orthorhombic HfZr₂Rh₅ (#55) by r²SCAN => small-sphere absorption in water over the 400–700 nm range 11 μm²/μm³, small-sphere absorption in water over the 700–1350 nm range 3.9 μm²/μm³
tetragonal Cu₂ZnIn (#123) by r²SCAN => small-sphere absorption in water over the 400–700 nm range 9.0 μm²/μm³, small-sphere absorption in water over the 700–1350 nm range 4.0 μm²/μm³
orthorhombic CoNiP (#62) by r²SCAN => small-sphere absorption in water over the 400–700 nm range 15 μm²/μm³, small-sphere absorption in water over the 700–1350 nm range 4.1 μm²/μm³
orthorhombic TaNbAuZn (#35) by r²SCAN => small-sphere absorption in water over the 400–700 nm range 15 μm²/μm³, small-sphere absorption in water over the 700–1350 nm range 3.9 μm²/μm³
tetragonal TiNb₂B₂ (#127) by r²SCAN => small-sphere absorption in water over the 400–700 nm range 13 μm²/μm³, small-sphere absorption in water over the 700–1350 nm range 5.6 μm²/μm³
monoclinic Ti₄AsTe₅ (#12) by r²SCAN => small-sphere absorption in water over the 400–700 nm range 15 μm²/μm³, small-sphere absorption in water over the 700–1350 nm range 7.0 μm²/μm³
monoclinic La₃Al₂Si₂ (#12) by r²SCAN => small-sphere absorption in water over the 400–700 nm range 14 μm²/μm³, small-sphere absorption in water over the 700–1350 nm range 5.5 μm²/μm³
tetragonal Ca₂Pd₅Zn₂Bi (#127) by r²SCAN => small-sphere absorption in water over the 400–700 nm range 19 μm²/μm³, small-sphere absorption in water over the 700–1350 nm range 4.1 μm²/μm³
MgInAl2 (P4mm) by r²SCAN => small-sphere absorption in water over the 400–700 nm range 2.9 μm²/μm³, small-sphere absorption in water over the 700–1350 nm range 1.2 μm²/μm³
La2Ni2AsP (P-6m2) by r²SCAN => small-sphere absorption in water over the 400–700 nm range 16 μm²/μm³, small-sphere absorption in water over the 700–1350 nm range 6.5 μm²/μm³
orthorhombic Ba₂BiAs₂ (#71) by r2SCAN+rVV10 => small-sphere absorption in water over the 400–700 nm range 15 μm²/μm³, small-sphere absorption in water over the 700–1350 nm range 4.4 μm²/μm³
rhombohedral Ba₃Au₂ (#166) by r2SCAN+rVV10 => small-sphere absorption in water over the 400–700 nm range 68 μm²/μm³, small-sphere absorption in water over the 700–1350 nm range 6.2 μm²/μm³